First-principles data

Cr3Pd4 in I4/mmm
functional: PET-OMat-S (machine-learned potential)
formation enthalpy: 0.1 eV/atom

CoLaPb$_2$ in Cmcm
functional: PBEsol
formation enthalpy: -0.2 eV/atom

CInMoNb in P$\bar{3}$m1
functional: RPA@r2SCAN
formation enthalpy: -0.3 eV/atom

CaCu$_2$In in R$\bar{3}$m
functional: OFR2
formation enthalpy: -0.2 eV/atom

La$_5$P$_4$Sb in C2/m
functional: vdW-DF-cx
remark: doubtful: it includes the strain energy of another functional's geometry
formation enthalpy: -1.5 eV/atom

In$_5$Ta$_4$Zn in P4/mmm
functional: rev-vdW-DF2
remark: doubtful: it includes the strain energy of another functional's geometry
formation enthalpy: 0.2 eV/atom

Co$_3$Ni$_3$RuTi in Amm2
functional: MACE-MPA-0 (machine-learned potential)
formation enthalpy: 0.0 eV/atom

HfTa3Zr4 in Cmmm
functional: LDA
remark: doubtful: it includes the strain energy of another functional's geometry
formation enthalpy: 0.2 eV/atom

Ca$_5$Ga$_4$Sn in P4/mmm
functional: HSE06
formation enthalpy: -0.4 eV/atom

CaO$_4$V$_2$ in Fd$\bar{3}$m
functional: SCAN
formation enthalpy: -2.8 eV/atom

PSnZr$_2$ in P6$_3$/mmc
functional: N12
formation enthalpy: -1.1 eV/atom

Al$_2$Co$_4$NiRu in Cmmm
functional: r2SCAN-L
remark: doubtful: it includes the strain energy of another functional's geometry
formation enthalpy: -0.2 eV/atom

RbZnBi in P4/nmm
functional: PET-MAD-S 1.6 (machine-learned potential)
formation enthalpy: -0.4 eV/atom

MnNi2In3 in P4/mmm
functional: TM
remark: doubtful: it includes the strain energy of another functional's geometry
formation enthalpy: -0.1 eV/atom

Cd$_3$S$_2$Te$_2$Zn in R3m
functional: MACE-MPA-0 (machine-learned potential)
formation enthalpy: -0.6 eV/atom

Y4FeNi3 in I4/mmm
functional: PBEsol
formation enthalpy: -0.2 eV/atom

Pd$_4$RhZn$_5$ in P4/mmm
functional: PBEsol
formation enthalpy: -0.5 eV/atom

Ti3TaCo4Cu4 in Pmm2
functional: r2SCAN
remark: doubtful: it includes the strain energy of another functional's geometry
formation enthalpy: 0.0 eV/atom

C$_2$Cr$_2$HfN$_2$Ta in C2/m
functional: r2SCAN
formation enthalpy: -0.8 eV/atom

As$_2$Ga$_3$P in C2/c
functional: PBEsol
formation enthalpy: -0.1 eV/atom

La6In2N in Fm-3m
functional: AM05
remark: doubtful: it includes the strain energy of another functional's geometry
formation enthalpy: -0.6 eV/atom

AlBa$_2$In in R3m
functional: PBEsol
formation enthalpy: -0.3 eV/atom

Ca$_5$Hg$_5$LiSn in Imm2
functional: PBEsol
formation enthalpy: -0.6 eV/atom

MgSrCaFeO6 in F-43m
functional: HSE06
remark: doubtful: it includes the strain energy of another functional's geometry
formation enthalpy: -1.7 eV/atom